compound, symmetry, system, functional, result
Pt2PdSi4, No. 166, "neutral silicon self-interstitial (Si_i), 28-atom simulation cell, with respect to the elemental phases", GGA-PBEsol, energy of formation 0.8 eV
Pt5SSe4Te5, No. 156, "phosphorus on the selenium site (PSe) (site 4 of 4), sublattice concentration 1/12", rVV10, ΔE_sub 0.3 eV